Calculated properties

1. HfO2 in Pca21, Si on Hf's site next to Ta on Hf's site, charge -2, spin 1/2, about C1 symmetry, nucleus: Hf with 7 O at 2.01 to 2.38 Å, 3.36 Å from the atom with the most spin: r2SCAN on HSE06 geometries (remark: the electron may be partly the host's own) Voronoi spin population of the atom 0.006 electrons
2. 4H-SiC, As_Si–Sc_Si complex, 4H polytype, charge +1, spin 1/2, on the hexagonal site of Si and the quasi-cubic site of Si, about Cs symmetry, nucleus: Si with 4 C at 1.86 to 1.90 Å, 1.88 Å from the atom with the most spin: PBEsol on HSE06 geometries Voronoi spin population of the atom 0.009 electrons